DFT results

formula & system & theory & remark & work function [eV] \\
\hline
Ta-Pt compound TaPt2 & (001)-oriented film, film thickness ca. 8 Å, Miller–Bravais indices {11-20} in the hexagonal parent, Al substitution at the outermost Ta positions & optB88-vdW & - & 4.82 \\
Ir-Co compound IrCo & (010)-oriented film, thickness ≈ 8 Å, indexed as {0001} in the underlying hexagonal cell & HSE06 & doubtful & 5.14 \\